[r²SCAN+rVV10] hydroxyl-terminated monoclinic HfO₂(1̄11) with 2.3 terminal and 2.3 bridged OH per nm², band of the S-C stretch of CH2 bonded to C and S (one mode per cell) at the reacting site after the step OH* + EtSH → SEt* + H2O, slab model with a cell area of 1.3 nm² (remark: such values missed their lab check in r2SCAN+rVV10; the product may have lower forms): harmonic frequency ω = 664 1/cm, harmonic band position after H → D exchange = 616 1/cm
[r2SCAN meta-GGA] a regular Ge-O bond near the interface of Al2O3 on Ge(001), 0.1 Å into the amorphous Al2O3 from interface 1, the upper (001) face of Ge against Al2O3, total charge 0, reaction: Ge-O + H2 → Ge-H + H-O (remark: one path at one site in one model; only H's modes are counted; not checked against measurements): ZPE correction to the forward barrier (H) = 0.006 eV, zero-point energy of the transition state minus that of the reactant state, with deuterium = 0.004 eV, zero-point contribution to the barrier of the back reaction with hydrogen = -0.095 eV, zero-point contribution to the barrier of the back reaction with deuterium = -0.067 eV, zero-point energy contribution to ΔE of reaction, with hydrogen = 0.101 eV, ZPE correction to ΔE_rxn with D in place of H = 0.071 eV
[r²SCAN on HSE06 geometries] monoclinic O₂Zr (P2₁/c, No. 14), Cl–N defect pair (Cl_O–N_O), charge +3, spin 1/2, on the O site with 3 Zr at a mean 2.09 Å and the O site with 3 Zr at a mean 2.09 Å, about C1 symmetry, nucleus: Zr with 6 O at 2.07 to 2.34 Å and 1 N at 2.26 Å, 2.26 Å from the atom with the most spin (remark: the isotropic part is numerically unsure by about 3 MHz; the isotropic part lacks core polarization; in a test radical the isotropic part was over 25% off the all-electron value): a_iso(⁹¹Zr) = 7.58 MHz
[DD-PBE0 on r²SCAN geometries] an extra Ge atom in organosilicate glass (SiCOH) with one methyl group to each Si, charge 0, mean over cells' lowest sites (remark: not checked against measurements; the glass is a bond-switching model): solution energy relative to a free Ge atom = -1.70 eV
[harmonic transition-state theory on r²SCAN+rVV10//rev-vdW-DF2] reaction Cu(P(CH3)3)(acac)* → Cu(acac)* + P(CH3)3* on Al-terminated θ-CuAl2(001) precovered with 2.7 CH3CH(CH2)CH3 per nm², 1.83 nm² cell, acac: acetylacetonate (remark: the same calculation in rev-vdW-DF2 missed its lab check on clean surfaces' barriers; the surface itself rearranges; a bond is so stretched that an adsorbate may be little more than its pieces; the layer rearranges into a higher form than its reference, and a lower one may exist; an adsorbed state may be short-lived; it may split as it lands; the saddle has no imaginary mode on a rigid slab; the search may have missed a lower arrangement of the layer; may be too fast, as any rise to the separated fragments isn't counted; further bonds break past the saddle): log₁₀ of the forward rate constant kf (s⁻¹) at 200 °C = 1.1, log₁₀ of the forward rate constant kf (s⁻¹) at 300 °C = 3.1, log₁₀ of the forward rate constant kf (s⁻¹) at 400 °C = 4.4
[HSE06 on r²SCAN geometries] amorphous Ga-Zn mixed oxide with a molar Ga-to-Zn ratio of 1:2, O atom (bonded to 1 Ga and 2 Zn; 3.48 Å from the defect) at an O vacancy holding two H (charge 0; as two H on metals; the missing O was bonded to 4 Zn; nearest metals Zn at 1.6 Å, Zn at 1.8 Å, Zn at 2.3 Å, Zn at 2.6 Å and Zn at 3.4 Å) (remark: such values missed their lab check; a learned potential made the glass): ¹⁷O quadrupole coupling C_Q (eQV_zz/h) = 4.95 MHz
[r²SCAN molecular dynamics] N-modified Mo(110) (1.2 N nm⁻² added to the bare surface), recoil ejection of N from the surface, outermost surface N, 4-fold coordinated to Mo, one run after a 6.955 eV kick straight out along the normal, lateral cell area 0.84 nm², 0 K: peak restoring force on N = 5.89 eV/Å, vertical rise Δz of N at maximum force = 0.80 Å, outgoing angle θ_out measured from the normal as the N gets clear of the surface = 0 degrees, kinetic energy of the outgoing nitrogen atom transverse to the surface normal as it comes free = 0.00 eV, kinetic energy of the substrate when N clears the surface = 0.11 eV, greatest atomic displacement in the substrate at the instant the recoiling N escapes = 0.16 Å
[PBEsol (partly with r²SCAN force constants) + T-matrix and Boltzmann transport] beta-N₄Si₃, C interstitial (Cᵢ), q = -2, defect density 1×10²⁰ cm⁻³, without phonon-carrier scattering, orientational average (remark: the same calculation in r2SCAN missed its lab check on dopants that give free carriers; the defect's scattering is probably a little low; this method makes the pure crystal's conductivity far too high): lattice thermal conductivity at 300 K with defect scattering from force-constant changes only (defect mass neglected) = 76.4 W m⁻¹ K⁻¹
[HSE06 hybrid DFT] interstitial H near the HfO₂/In-terminated InP(001) interface, 4.5 Å into the InP from interface 2, the lower cation-terminated (001) face of InP against HfO2, bonded to 1 H at charge +1, bonded to 1 In at charge -1, Fermi level at the VBM of InP, against H2 molecules (remark: one site in one model; its depth differs with its charge; not checked against measurements): formation energy (q = -1) = 2.51 eV
[r²SCAN+rVV10//rev-vdW-DF2] reaction ZrHCl₃(a) + H(a) → ZrCl₃(a) + H₂(a) on Al-terminated (110) D0₂₃-ZrAl₃ (remark: the same calculation in rev-vdW-DF2 missed its lab check; a stray imaginary mode, so a lower structure may lie near; no saddle was found on the path): maximum energy along the proposed reaction path, relative to the separately adsorbed reactants = 1.22 eV
[r2SCAN meta-GGA] non-crystalline In–Ga–Zn oxide with [In]:[Ga]:[Zn] = 2:3:1, O atom (neighbours Ga at 1.88 Å (which has 5 O), Zn at 1.97 Å (4 O), Zn at 2.01 Å (4 O), Ga at 2.06 Å (5 O)), pristine, quenched model 5 (remark: not checked against measurements; a learned potential made the glass): O 1s XPS binding energy shift (initial-state approximation) referenced to the mean of all O sites in the defect-free film = 0.24 eV
[r²SCAN+rVV10//rev-vdW-DF2] AlH₂(CH₃)* → AlH₂* + CH₃* on Al-terminated NiAl(100) (remark: the same calculation in rev-vdW-DF2 missed its lab check; no saddle was found on the path): E_max(proposed path) − E(adsorbed reactant) = 0.65 eV, barrier along the proposed path, relative to the gas-phase reactant = -2.41 eV
[r²SCAN + transition-state theory with r²SCAN vibrations] tetragonal Al-Hf compound Al₃Hf (I4/mmm, No. 139), D0_22-ordered, no deviation from stoichiometry (remark: this method missed its lab check on diffusion in compounds; a lower path may exist): activation energy for net-transport (non-tracer) diffusion of whole formula units along the c axis at 300 °C = 4.58 eV, common logarithm of the c-axis net-transport diffusivity (not the tracer value) of whole formula units in cm²/s at 100 °C = -61.8, common logarithm of the c-axis net-transport diffusivity (not the tracer value) of whole formula units in cm²/s at 300 °C = -40.2, common logarithm of the c-axis net-transport diffusivity (not the tracer value) of whole formula units in cm²/s at 400 °C = -34.2, D0,c(formula unit), net transport, not tracer = 1 cm²/s, activation volume of the effective mass-transport diffusion coefficient of complete formula units, non-tracer, ∥ c = 0.85 atomic volumes
[HSE06 hybrid DFT] α-BeO, Ge interstitial (Geᵢ), at the global minimum of its migration energy profile (remark: a rival form or path lies close; not checked against measurements): relaxation volume in charge state 0 = 25.2 Å³
[r2SCAN meta-GGA] GaN in the flat-layer P6_3/mmc-type hexagonal structure (planarity imposed), with Ca on 8.33% and Ti on 8.33% of cation sites, εxx = εyy = +2% referred to the wurtzite phase's (0001) plane, one SQS realization, Ga₄₀Ca₄Ti₄N₄₈ (remark: not checked against measurements): relative energy with respect to the wurtzite film = 363.5 meV per formula unit
[r²SCAN+rVV10] short-circuited Ru(0001)/Hf₀.₅Zr₀.₅O₂(001)/Ru(0001) capacitor with a polar Pca2_1 film, 8 cation planes thick, ordered alloy, hcp Ru strained to fit the film, abrupt single-domain model, polarization counted from cubic fluorite, polarized from bottom to top, with one O vacancy in the outermost layer at the top interface, one per 79 Å², neutral cell, planes counted from the interface that the polarization points away from (remark: not checked against measurements; the electrode is strained by up to 5.9%): avg. cation Bader charge, cation plane no. 1 = 2.57 e, avg. cation Bader charge, cation plane no. 2 = 2.67 e, avg. cation Bader charge, cation plane no. 3 = 2.67 e, avg. cation Bader charge, cation plane no. 4 = 2.67 e, avg. cation Bader charge, cation plane no. 5 = 2.67 e, avg. cation Bader charge, cation plane no. 6 = 2.67 e
[r²SCAN on HSE06 geometries] Ge, Al–N defect pair (Al_Ge–N_Ge), at the measured lattice, charge -1, spin 1/2, about Cs symmetry, nucleus: Ge with 4 Ge at 2.45 Å, 4.06 Å from the atom with the most spin (remark: this charge is never the stable one; the isotropic part lacks core polarization): isotropic component of the germanium-73 hyperfine tensor = -16.0 MHz, anisotropic ⁷³Ge hyperfine coupling constant b (A∥ = a + 2b) = -1.67 MHz
[RPBE on r²SCAN geometries] F-passivated 2×1 Si(100) surface with each dimer atom capped by a single F, one impact of a neutral 50 eV Ar atom, incident at 55° from the normal, on a line that passes 1.84 Å from F 1.5 Å above the top and 1.23 Å from F 1.5 Å above the top, slab at 0 K (remark: not checked against measurements; one trajectory, not a mean): net energy change of the relaxed slab plus any departed species at rest, relative to the pristine slab and the free projectile = 8.87 eV
[r²SCAN+rVV10] clean wurtzite ZnO(101̄0), surface Zn atom (bonded to 3 O, and to C of the adsorbate; 0.3 Å above the adsorbate-free surface's top heavy atom) beside the adsorbed product of the step GaMe3 → GaMe2* + Me*, coverage 0.75 × 10¹⁴ cm⁻² (remark: the product may have lower forms): minimum bond distance r_min(Zn–O) = 2.04 Å, longest Zn-O bond distance = 2.09 Å, substrate–adsorbate bond distance d(Zn–C) = 1.97 Å
[r2SCAN meta-GGA] alpha-quartz O₂Si (P3₂21, No. 154), F–Mg defect pair (F_O–Mg_Si), μ_tot(q = +1) = 0 μB, μ_tot(q = 0) = 1 μB (remark: it has rearranged away from the named sites; the spin is unsure; one charge would lose its carrier to a band; from an extrapolated curve; such values missed their lab check): E_rel (q = +1, from the q = 0 geometry) = 1.19 eV
[r²SCAN+rVV10] short-circuited VN(111)/Zn₀.₆₇Mg₀.₃₃O(0001)/VN(111) capacitor with a wurtzite film and V-terminated electrodes, 8 cation planes thick, ordered alloy with zigzag chains of the rarer cation, rock-salt VN strained to fit the film, single domain, at the interface that the polarization points toward (remark: not checked against measurements; an electrode reconstructed; an interface reacted; the film reconstructed here): interlayer spacing between the last cation layer of the film and the first electrode layer = 2.72 Å, out-of-plane buckling of the electrode's atomic layer adjacent to the film = 0.06 Å, Bader charge summed over the near half of the electrode, per interface area = 9.34 e/nm², average net Bader charge of the outermost O in the film = -1.33 e, greatest out-of-plane protrusion of the film's O atoms past its interfacial cation layer = 1.51 Å
[r²SCAN+rVV10//rev-vdW-DF2] reaction MoH2(Cp)* → MoH(Cp)* + H* on Si-terminated Mo5Si3(110) (remark: this method puts whole depositions too far uphill): ΔrE for separately adsorbed species = -0.36 eV
[r²SCAN+rVV10] Hf_B in free-standing monolayer h-BN (remark: depends on the cell's size; the electrons may not be bound; such values missed their lab check): transition level ε(0/-1) measured from the VBM = 5.12 eV, (0/-1) transition level referenced to vacuum = -0.92 eV
[PBE0-D3(BJ)/SMD//B3LYP-D4] HF-assisted oxidation by H₂O₂ in water of the Si-Ge bond in a SiH₂(OH)-GeH₃ cluster representing SiGe, stepwise oxidation by 1 molar preassociated etchant with 3 added explicit waters (remark: this method missed its lab check): ΔG of the reactant complex vs. separated reactants (25 °C) = 11.6 kJ mol⁻¹, Gibbs activation energy ΔG‡ of TS1 measured from the separate reactants (5 H transfers with formation of the Si-O bond, 25 °C) = 55.9 kJ mol⁻¹, ΔG(INT) vs. separated reactants (adduct, 25 °C) = 32.4 kJ mol⁻¹, Gibbs energy of the second transition state relative to the separated reactants, Ge-O forms, Si-Ge breaks, O-O breaks and 3 H transfers, 25 °C = 77.6 kJ mol⁻¹, G_rel of the product complex (25 °C, reference: infinitely separated reactants) = -436.6 kJ mol⁻¹